DFT results

We ran DFT (LDA) on Ca incorporated on the Mg sublattice (Ca_{Mg}) (site 2 of 2) in Mg₃V₂O₈ (space group Cmce, orthorhombic) (1 of 6 replaced) (remark: doubtful: it includes the strain energy of another functional's geometry) and found that its substitution energy E_sub is -0.81 eV. When the (010) surface of TiAl₅ (space group C2/m, monoclinic) (d_slab = 12.8 Å) is calculated with rev-vdW-DF2 (remark: doubtful: it includes the strain energy of another functional's geometry), the specific surface energy is 0.99 J/m2.